Calculated properties

* tetragonal Cd2Mg4YLa [No. 123]: vdW-DF-cx (remark: doubtful: it includes the strain energy of another functional's geometry) energy of mixing from LaYCd6 and LaYMg6 in the P4/mmm structure 23.84 meV/atom